WC predicts that trigonal AlB2As3 (space group P3m1, no. 156) has a calculated energy band gap of 0.28 eV. optB88-vdW gives orthorhombic W2RuPt (space group Pmmm, no. 47) a density of states within about 0.2 eV of the Fermi energy of 0.591 states/eV per atom and a mean Fermi velocity ⟨vF⟩ of 4.973 10⁵ m/s. LAK gives trigonal Ba3OS2 (space group P-3m1, no. 164) (uniaxially strained by +1.6% along [1-100]) a mean atomic volume of 29.7 Å3/atom. DFT-PBEsol gives orthorhombic InGa2AlAs4 (space group Pmm2, no. 25) ((001) biaxial strain, ε = -1.6%) an E_strained − E_unstrained of 3.994 meV per atom and a mean in-plane normal stress in the tension-positive convention of -1.700 GPa.